formula; space group; case; method; remark; result
clean (110) surface of NiAl; -; "Cl atom (in Cl2HSi; bonded to Si; one of 2 alike) of reacted SiHCl3 (split into Cl2HSi (on Ni) and Cl (on Al and Ni)), coverage 1.08 per nm²"; PBEsol ΔSCF on r2SCAN+rVV10 geometries; "its lab check passed, but had no case like this; other products may be lower"; Cl 2p3/2 core-electron binding energy (CEBE) from EF on a scale anchored to one measured line 199.15 eV
gaseous ZrCpF3⁺; -; doublet, cation of: (cyclopentadienyl)trifluorozirconium; ωB97X-D3(BJ); -; "Hirshfeld charge on Zr 0.95 e; q_Hirshfeld(Cp) 0.73 e; per-atom F Hirshfeld charge -0.23 e; Hirshfeld atomic spin population of zirconium 0.07; Hirshfeld α − β electron population of the cyclopentadienyl ligand 0.89; Hirshfeld spin population on each F atom 0.00"
monoclinic ordered Ga0.125Al0.875N; Cm; C_N center, an ordered alloy, on the 2a site with 3 Al + 1 Ga neighbours at a mean 1.91 Å; DD-RSH-CAM; this method missed its lab check on levels; PL band width W(300 K) for electron capture by the 0 state 0.61 eV
oxygen vacancy near the a-HfO2/a-In3GaZn2O8 interface; -; 0.1 Å into the amorphous HfO2 from interface 1, total charge +2, reaction: H in the O vacancy + H on a nearby anion → the vacancy + H2; HSE06 + transition-state theory with a kT/h prefactor; "one path at one site in one model; the products have a lower arrangement; not checked against measurements"; "log10(k_rev/s⁻¹) with zero-point energy correction at 125 °C 10.0; log10(k_rev/s⁻¹) with zero-point energy correction at 400 °C 11.4"
a-In2O3; -; In atom (bonded to 6 O at 2.11 to 2.37 Å) (the lower in coupling of 2 such), defect-free, quenched sample 3; LAK on r2SCAN geometries; "such values missed their lab check, which had only other elements; a learned potential made the glass"; quadrupole coupling constant C_Q of ¹¹⁵In -208 MHz
aqueous oxidation of the Si-Si bond of SiH(OH)-SiH2 in the ring SiH(OH)(SiH2)4 (a cluster model of amorphous silicon) by HO2⁻; -; 3 further explicit waters, etchant at 1 mol/L, multistep oxidation; ωB97M-V/C-PCM//B3LYP-D4; this method missed its lab check; "largest free energy barrier at 25 °C measured from the reactants or any preceding minimum 25.2 kJ/mol; log10 of the per-bond transition state theory rate in s⁻¹ at 25 °C in 1 M etchant 8.4"
a-MoO3 with 4.1 OH/nm² (Mo native oxide model); -; full inhibitor layer of butanethiol (bound by BuSH + OH* → C4H9S* + H2O), 1.46 nm² cell, 4.1 molecules per nm²; r2SCAN+rVV10; "this method missed its lab check on layers' densities and losses; one patch of a glass that a learned potential made; the full layer is unfavourable at 200 °C and 100 Pa; this layer may not form"; "reaction energy per molecule, averaged over the layer -0.10 eV; reaction energy for refilling the vacancy left by the most weakly bound molecule 0.26 eV"
non-crystalline In-Ga oxide of metal composition In:Ga = 3:1; -; "In atom (bonded to 6 O; 3.58 Å from the defect) at interstitial H (charge -1; as a hydroxyl; nearest metals In at 2.6 Å, Ga at 2.8 Å, Ga at 2.8 Å, In at 2.9 Å and Ga at 3.0 Å)"; DFT-r2SCAN; "not checked against measurements; a learned potential made the glass; it may ionize in a larger cell; metals trap two of the electrons, and in HSE06 such forms are almost never as stable as charge +1; without the cell's charged background, about 0.2 eV higher per unit of positive charge; with the core hole its sign may differ"; "ΔEB(In 1s, initial state) with respect to the pristine-film In average 0.40 eV; initial-state In 1s core-level binding energy shift relative to the same atom in the defect-free structure 0.14 eV"
Be–Al pair (neutral atoms, isolated); -; lowest electronic state found, positive if the Al end is positive; scalar-relativistic r2SCAN; -; "μ at 1.2 Å separation 0.54 D; μ at 1.3 Å separation 0.42 D; μ at 1.4 Å separation 0.28 D; μ at 1.5 Å separation 0.14 D; μ at 1.6 Å separation 0.03 D; μ at 1.8 Å separation -0.08 D"
amorphous In-Ga-Zn-O (In:Ga:Zn = 1:3:2); -; Ga atom (bonded to 4 O at 1.81 to 1.87 Å), defect-free, quenched sample 3; HSE06 on r2SCAN geometries; "such values missed their lab check; a learned potential made the glass"; gallium-71 quadrupolar coupling C_Q -20.5 MHz
the aqueous cleavage of the Si-N bond of Si(NHSiH3)2(OH)-NHSiH3 (a cluster model of silicon nitride) by HF2⁻ with NH4⁺; -; 3 further explicit waters, etchant at 1 mol/L, its parts already together, associative path; B3LYP-D4/C-PCM; "this method missed its lab check; ωB97M-V's Si-N barriers are far below those from measured etch rates"; Gibbs free energy rise ΔG (25 °C, between the two barrier-defining points of ωB97M-V) 63.2 kJ/mol
gas-phase ion-pair formation e⁻ + SnMe(NMe2) → Sn(NMe2)⁺ + CH3⁻ + e⁻; -; -; B2GP-PLYP-D3(BJ)//ωB97X-D3(BJ); not checked against measurements; minimum energy thermochemically required for the reaction at 0 K 8.68 eV
underdense amorphous InGaZnO4 of density 5.53 g/cm³; -; "O atom (bonded to 2 In and 1 Zn; 3.08 Å from the defect) at an O vacancy holding one H (charge +1; as H on metal; the missing O was bonded to 3 In and 1 Ga; nearest metals Ga at 1.9 Å, In at 2.2 Å, In at 2.4 Å, In at 2.6 Å and Zn at 3.3 Å)"; LAK on r2SCAN geometries; "such values missed their lab check; a learned potential made the glass; includes a lasting rearrangement of the glass"; oxygen-17 quadrupolar coupling C_Q 3.90 MHz
wurtzite GaN; -; N_i–H_i, charge 0; DFT-r2SCAN; -; "QTAIM charge of a single N atom 3.3 Å away from the defect centre -1.61 e; mean Bader charge on 2 N atoms at 3.5 Å from the defect centre -1.61 e; QTAIM charge of a single N atom 3.7 Å away from the defect centre -1.62 e; QTAIM charge of a single N atom 4.0 Å away from the defect centre -1.61 e; QTAIM charge of a single N atom 4.3 Å away from the defect centre -1.62 e"
the reaction CH3CH(CH3)NC(CH2)NC(CH3)CH3* → CH3CH(CH2)NC(CH2)NC(CH3)CH3* + H* on Ni/Si-terminated NiSi(111); -; -; harmonic transition-state theory on RPBE//rev-vdW-DF2; -; "decadic logarithm of the forward rate coefficient in s⁻¹ at 200 °C -6.7; decadic logarithm of the forward rate coefficient in s⁻¹ at 300 °C -3.3; decadic logarithm of the forward rate coefficient in s⁻¹ at 400 °C -0.9"
SiH4/Si(100)-(2×1) with OH and H on opposite ends of each dimer and every OH on the same side of the row; -; coverage 0.85 per nm², intact; HSE06-D3//r2SCAN+rVV10; not checked against measurements; adsorbate binding energy Eb (more negative = stronger binding) -0.33 eV
N at the coincidence interface of Rh(111) with TiN(001); -; one solute atom per 1.00 nm², matched at 16:11 surface cells, rotated by 4.3°, TiN strained by 2.4% and -0.8%; RPBE; "the same calculation in r2SCAN missed its lab check; an idealized interface, with no sites tried inside the TiN"; Rice-Wang embrittlement energy per solute atom, signed negative for embrittlers and positive for cohesion enhancers, solute ending up on the TiN fracture surface 0.10 eV
α-quartz O2Si; -; H_i–F_O, charge -1, spin 1/2, about C1 symmetry, nucleus: O with 2 Si at 1.61 to 1.65 Å, 1.65 Å from the atom with the most spin; DFT-HSE06; this charge is never the stable one; "smallest-magnitude principal value of the ¹⁷O hyperfine tensor -12.0 MHz; ¹⁷O A-tensor eigenvalue of intermediate magnitude -12.4 MHz; ¹⁷O principal hyperfine coupling constant (largest in magnitude) -19.4 MHz; core correction A1c to the ¹⁷O Fermi-contact hyperfine coupling 1.41 MHz"
aqueous cleavage of the Ge-H bond of GeH(GeH3)2-H (a cluster model of germanium) by HF with H3O⁺; -; 3 further explicit waters, etchant at 1 mol/L, its parts already together, direct path with no adduct; ωB97M-V/SMD//B3LYP-D4; "this method missed its lab check; ωB97M-V's barriers for Ge and SiGe are far above those from measured etch rates"; "largest free energy barrier at 25 °C measured from the reactants or any preceding minimum 131.8 kJ/mol; log10 of the Eyring rate constant per bond (s⁻¹) at 25 °C and 1 M preassociated etchant -10.3"
the gas-phase dissociation RhCp(C2H4)(CO)⁺ → Rh(C2H4)(CO) + Cp⁺; -; -; ωB97M-V//ωB97X-D3(BJ); not checked against measurements; fragmentation energy at 0 K 4.80 eV
ISF in Ga0.75Al0.25As (zinc blende, random alloy, (111) fault plane); -; without segregation; DFT-r2SCAN; -; expansion perpendicular to the fault plane 0.032 Å
AlMe3 adsorbed on Si0.5Ge0.5(100)-(2×1), with one H on each dimer atom; -; coverage 0.82 per nm², intact; HSE06-D3//r2SCAN+rVV10; "not checked against measurements; one random arrangement of the alloy; counts from the monomer, though the vapour can be largely dimers; at best metastable, as a reacted form is lower in r2SCAN+rVV10"; adsorbate binding energy Eb (more negative = stronger binding) -0.68 eV
lutetium-doped wurtzite AlN (25% of cation sites); -; stress-free, one quasi-random Al36Lu12N48 cell; DFT (LDA); the same calculation in r2SCAN+rVV10 missed its lab check; thickness-mode electromechanical coupling coefficient kt² 15.3 %
Si(001)–Si4O5N2 interface; -; "Si dangling bond (backed by two N and one O) with B in place of the Si (charge 0; 1.6 Å into the amorphous Si4O5N2 from the interface; nearest its centre are B at 0.0 Å, O at 1.4 Å and N at 1.5 Å) in a stack"; PBEsol on HSE06 geometries; "atoms' shifts narrowly missed their lab check; one small model of the interface"; "defect-induced initial-state O 1s core-level shift for one atom 1.4 Å from the defect center 0.37 eV; change in N 1s binding energy on introducing the defect (initial-state model, single atom, lower in value of 2 kinds of site 1.5 Å from the defect centre) -0.05 eV; initial-state N 1s core-electron binding energy shift (ΔCEBE) induced by the defect on one atom lying 1.5 Å from its centre, the higher in value of 2 classes at that radius 0.08 eV; change in Si 2p binding energy on introducing the defect (initial-state model, single atom, lower in value of 2 kinds of site 2.6 Å from the defect centre) -0.02 eV; initial-state Si 2p core-electron binding energy shift (ΔCEBE) induced by the defect on one atom lying 2.6 Å from its centre, the higher in value of 2 classes at that radius 0.05 eV; defect-induced initial-state N 1s core-level shift for one atom 2.7 Å from the defect center 0.01 eV"